Simulation summary

[PET-OMAD-S+D3(BJ) (machine-learned potential)] ordered GaTe0.25Se0.75 (P3m1), neutral vacant Te site (Va_Te), 32-site supercell, all Δμ = 0 relative to the elemental phases: defect formation enthalpy ΔHf = 1.78 eV
[WC] hexagonal Na3Bi(0001) surface (P63/mmc), 19.3 Å thick (remark: doubtful: it includes the strain energy of another functional's geometry): surface energy per unit area = 0.26 J m-2
[PBE+D3(BJ)] WMoSe2Te2 (Imm2), P substituting for Se (next to 3 W), 12.5% P: a = 3.395 Å, lattice parameter b = 26.35 Å, lattice parameter c = 5.841 Å, average distance from the dopant site to its 3 nearest neighbors = 2.410 Å, relative change in volume per atom = -1.334 %
[PET-OMAD-S (machine-learned potential)] Pb5SSe2Te2 (R3m), (010) surface, 4.4 Å film: surface energy per unit area = 0.25 J m-2
[PBE] rock-salt HfC (Fm-3m), (001) surface, 13.9 Å film: surface energy per unit area = 1.71 J m-2 [expt.: HfC (phase not stated): mean surface energy = 2.13 J/m² (1723 K, multiphase equilibrium)]
[PBE] ordered NbW0.5Mo0.5 (Pmm2), Pb-on-Nb substitution (Pb_Nb) (site 2 of 4), 25% Pb-doped: a = 3.310 Å, lattice parameter b = 4.600 Å, lattice parameter c = 9.234 Å, average distance from the dopant site to its 14 nearest neighbors = 3.064 Å, relative change in volume per atom = 4.066 %
[r²SCAN] WMoO5(010) surface (Amm2), 5.6 Å thick: density of electronic states g(E) within roughly 0.2 eV on either side of the Fermi level = 0.262 states/eV per atom
[PET-OMat-S (machine-learned potential)] MoReS2Te2 (Imm2), neutral Te vacancy (next to 1 Mo and 2 Re), 24-atom cell, from the pure elements: defect formation enthalpy ΔHf = 2.64 eV